{"formula": "a Si vacancy near the interface of SiO2 on 4H-SiC(11-20)", "case": "3.8 Å into the 4H-SiC from interface 2, at a site bonded to 4 C", "xc": "HSE06", "remark": "one site in one model; this method missed its lab check", "isotropic C-13 hyperfine coupling of the atom with the most spin (charge state -3) [MHz]": 134.8}